Computed values

| formula | space group | system | functional | remark | result |
|---|---|---|---|---|---|
| HfO2 | Pca21 | Ti on Hf's site next to interstitial O, charge -1, spin 1/2, about C1 symmetry, nucleus: O with 1 Ti at 1.92 Å, 1 O at 2.02 Å and 2 Hf at 2.08 to 2.39 Å, part of the defect, 2.02 Å from the atom with the most spin | DD-PBE0 on HSE06 geometries | this charge is never the stable one; the electron may be partly the host's own | isotropic ¹⁷O hyperfine constant A_iso -77.1 MHz; electron–nuclear dipolar coupling constant T for ¹⁷O (A∥ = A_iso + 2T) -62.2 MHz; ¹⁷O nuclear quadrupole coupling e²Qq/h -5.55 MHz; local spin population from Voronoi analysis 0.379 electrons |
| monoclinic zirconium(IV) oxide | P2_1/c | Te_O center, charge +1, spin 1/2, on the O site with 3 Zr at a mean 2.09 Å, about C1 symmetry, nucleus: O with 3 Zr at 2.11 to 2.37 Å and 1 Te at 2.40 Å, 2.4 Å from the atom with the most spin | HSE | this charge is never the stable one | isotropic ¹⁷O hyperfine constant A_iso -59.3 MHz; electron–nuclear dipolar coupling constant T for ¹⁷O (A∥ = A_iso + 2T) -25.5 MHz; ¹⁷O nuclear quadrupole coupling e²Qq/h 1.96 MHz; asymmetry parameter η 0.60; local spin population from Voronoi analysis 0.157 electrons; integrated s spin density inside the atomic PAW sphere 0.008 electrons |
| α-aluminum(III) oxide | - | (C_O + F_O) complex, charge +1, spin 1, about C1 symmetry, nucleus: O with 4 Al at 1.86 to 1.98 Å, 2.72 Å from the atom with the most spin | HSE | the ground state is unsure | isotropic ¹⁷O hyperfine constant A_iso -12.0 MHz; electron–nuclear dipolar coupling constant T for ¹⁷O (A∥ = A_iso + 2T) -3.29 MHz; ¹⁷O nuclear quadrupole coupling e²Qq/h 2.21 MHz; asymmetry parameter η 0.47; local spin population from Voronoi analysis 0.040 electrons; integrated s spin density inside the atomic PAW sphere 0.003 electrons |
| diamond (carbon) | - | (B_C + O_C) complex, charge 0, spin 1/2, about Cs symmetry, nucleus: O with 2 C at 1.48 Å and 1 B at 1.58 Å, part of the defect, 2.1 Å from the atom with the most spin | HSE | - | isotropic ¹⁷O hyperfine constant A_iso -165 MHz; electron–nuclear dipolar coupling constant T for ¹⁷O (A∥ = A_iso + 2T) -13.3 MHz; ¹⁷O nuclear quadrupole coupling e²Qq/h 11.6 MHz; asymmetry parameter η 0.59; local spin population from Voronoi analysis 0.091 electrons; integrated s spin density inside the atomic PAW sphere 0.017 electrons |
| beta-gallium sesquioxide | - | (Hf_Ga + V_Ga) complex, charge -1, spin 1/2, on the Ga site with 4 O at a mean 1.84 Å and the Ga site with 4 O at a mean 1.84 Å, about Cs symmetry, nucleus: O with 3 Ga at 1.86 to 2.04 Å, 2.73 Å from the atom with the most spin, mean of 2 alike | r2SCAN on HSE06 geometries | this charge is never the stable one; in a test radical the isotropic part was over 25% off the all-electron value | isotropic ¹⁷O hyperfine constant A_iso -4.54 MHz; electron–nuclear dipolar coupling constant T for ¹⁷O (A∥ = A_iso + 2T) -6.52 MHz |
| ordered Hf0.5Zr0.5O2 | Pc | (Al_Hf + H_i) complex, polar orthorhombic phase, Hf and Zr in alternate (001) planes, charge +1, spin 1/2, about C1 symmetry, nucleus: O with 1 Hf at 2.13 Å, 1 Al at 2.14 Å and 1 Zr at 2.28 Å, with the most spin | HSE | a lower, rearranged state exists | isotropic ¹⁷O hyperfine constant A_iso -48.3 MHz; electron–nuclear dipolar coupling constant T for ¹⁷O (A∥ = A_iso + 2T) -123 MHz; ¹⁷O nuclear quadrupole coupling e²Qq/h -13.6 MHz; asymmetry parameter η 0.05; local spin population from Voronoi analysis 0.817 electrons; integrated s spin density inside the atomic PAW sphere 0.012 electrons |
| B4 zinc monoxide | - | (Ag_Zn + Ga_Zn) complex, charge +1, spin 1/2, about C1 symmetry, nucleus: O with 4 Zn at 1.97 to 2.02 Å, 3.04 Å from the atom with the most spin | DD-PBE0 on HSE06 geometries | - | isotropic ¹⁷O hyperfine constant A_iso -8.74 MHz; electron–nuclear dipolar coupling constant T for ¹⁷O (A∥ = A_iso + 2T) -2.42 MHz; ¹⁷O nuclear quadrupole coupling e²Qq/h 0.30 MHz; local spin population from Voronoi analysis 0.015 electrons |
| α-quartz SiO2 | P3221 | Hf on Si's site next to P on Si's site, charge 0, spin 1/2, about C1 symmetry, nucleus: O with 1 P at 1.60 Å and 1 Si at 1.64 Å, 1.6 Å from the atom with the most spin | DD-PBE0 on HSE06 geometries | this charge is never the stable one | isotropic ¹⁷O hyperfine constant A_iso -41.1 MHz; electron–nuclear dipolar coupling constant T for ¹⁷O (A∥ = A_iso + 2T) -5.60 MHz; ¹⁷O nuclear quadrupole coupling e²Qq/h -7.58 MHz; local spin population from Voronoi analysis 0.035 electrons |
| HfSiO4 | I41/amd | Si on Hf's site next to Si on Hf's site, charge -1, spin 1/2, about C1 symmetry, nucleus: O with 2 Si at 1.66 to 1.68 Å and 1 Hf at 2.51 Å, 2.9 Å from the atom with the most spin | DD-PBE0 on HSE06 geometries | this charge is never the stable one | isotropic ¹⁷O hyperfine constant A_iso -44.8 MHz; electron–nuclear dipolar coupling constant T for ¹⁷O (A∥ = A_iso + 2T) -5.18 MHz; ¹⁷O nuclear quadrupole coupling e²Qq/h -4.65 MHz; local spin population from Voronoi analysis 0.050 electrons |
| rutile titanium(IV) oxide | P4_2/mnm | Y_Ti center, charge 0, spin 1/2, about C1 symmetry, nucleus: O with 3 Ti at 1.93 to 2.04 Å, 2.73 Å from the atom with the most spin | HSE | - | isotropic ¹⁷O hyperfine constant A_iso -6.52 MHz; electron–nuclear dipolar coupling constant T for ¹⁷O (A∥ = A_iso + 2T) -5.41 MHz; ¹⁷O nuclear quadrupole coupling e²Qq/h 1.81 MHz; asymmetry parameter η 0.81; local spin population from Voronoi analysis 0.030 electrons; integrated s spin density inside the atomic PAW sphere 0.001 electrons |
| cubic yttrium sesquioxide | Ia-3 | (Ca_Y + Hf_Y) complex, charge +1, spin 1/2, on the Y site with 6 O at a mean 2.28 Å and the Y site with 6 O at a mean 2.28 Å, about C1 symmetry, nucleus: O with 3 Y at 2.30 to 2.53 Å and 1 Ca at 2.51 Å, with the most spin | HSE | - | isotropic ¹⁷O hyperfine constant A_iso -36.0 MHz; electron–nuclear dipolar coupling constant T for ¹⁷O (A∥ = A_iso + 2T) -116 MHz; ¹⁷O nuclear quadrupole coupling e²Qq/h -15.0 MHz; asymmetry parameter η 0.06; local spin population from Voronoi analysis 0.797 electrons; integrated s spin density inside the atomic PAW sphere 0.010 electrons |
| cubic magnesium monoxide | Fm-3m | (F_O + F_O) complex, charge +1, spin 1/2, about D2h symmetry, nucleus: O with 6 Mg at 2.09 to 2.12 Å, 3.64 Å from the atom with the most spin, mean of 8 alike | PBEsol on HSE06 geometries | this charge is never the stable one | isotropic ¹⁷O hyperfine constant A_iso -20.6 MHz; electron–nuclear dipolar coupling constant T for ¹⁷O (A∥ = A_iso + 2T) -0.24 MHz; local spin population from Voronoi analysis 0.005 electrons |